Computed values

HSE06 with independent particles predicts that rosiaite-type PbSb2O6 (wavelength: 254) has a HSE06 absorption coefficient at 254 nm of 16.25 per μm, an ion-clamped IPA dielectric constant computed on HSE06 bands of 3.78 and a Vd (HSE06 bands) of 27.6.